| crystal | system | functional | length of the bond between Ag and the ring N of the ligand [angstrom] |
|---|---|---|---|
| aqueous [Ag(C3H4N2)2]⁺ | linear, singlet, ligand bound by 2 ring N, protonated at ring N ×2; ligand, in any protonation state: pyrazole | B3LYP-D4/C-PCM with no outer waters | 2.101 |